Simulation summary

Crystal	Space group	Functional	Volume [Å3/atom]
ordered Cd0.4Zn0.6Se0.2S0.2Te0.6	Cm	PET-MAD-S 1.6+D3(BJ) (machine-learned potential)	27.4
AlGa5P2As4	Cm	PBEsol	21.8